| compound | space group | case | functional | remark | result |
|---|---|---|---|---|---|
| HfN | Fm-3m | Zn migration by the vacancy mechanism, on Hf's site, paired with a vacancy of Hf | PBEsol on r2SCAN geometries | not checked against measurements; activation energies built on it missed their lab check | migration barrier (in all three dimensions) 3.92 eV; top of the highest hop in which the guest moves (above the lowest guest-vacancy pair) 0.59 eV |
| rock-salt tantalum carbide | - | diffusion of the O_{C}-V_{C} complex, path: the lowest for long-range travel | r²SCAN | not checked against measurements | migration barrier 3.17 eV; migration volume (positive if pressure raises the barrier) 5.7 Å³; slope of the migration barrier with tensile biaxial strain in the (001) plane (minimum over orientations) -257 meV/%; slope of the migration barrier with tensile biaxial strain in the (001) plane (maximum over orientations) -127 meV/%; slope of the migration barrier with tensile strain under uniaxial stress along [100] (minimum over orientations) -144 meV/%; slope of the migration barrier with tensile strain under uniaxial stress along [100] (maximum over orientations) -34 meV/% |
| TaB2 (tantalum diboride) | #191 | Ta vacancy migration, diffusion of a constituent element | r²SCAN | not checked against measurements; the ideal crystal is unstable in this method; activation energies built on it missed their lab check | migration barrier (within the (001) plane) 6.13 eV; upper bound on the migration barrier (in all three dimensions) 8.35 eV |
| TaN | P-6m2 | Si migration by the interstitial mechanism | optB86b-vdW on r2SCAN geometries | not checked against measurements | migration barrier (within the (001) plane) 2.60 eV; upper bound on the migration barrier (in all three dimensions) 4.39 eV; solution energy at the highest saddle (against bulk Si) 11.23 eV; energy of the true interstitial above the lowest form, where it takes a host atom's site 1.39 eV; migration barrier as a true interstitial, never resting on a host atom's site 1.21 eV |